Computed values

## monoclinic ZrVSi<sub>2</sub>O<sub>7</sub> (C2, No. 5)
r2SCAN+U results
highest phonon frequency: 1240 cm-1
highest longitudinal phonon frequency at gamma: 1240 cm-1
mean phonon frequency: 467 cm-1
Debye temperature of the mean phonon frequency: 896 K
widest phonon gap: 133 cm-1
zero point energy: 86.9 meV/atom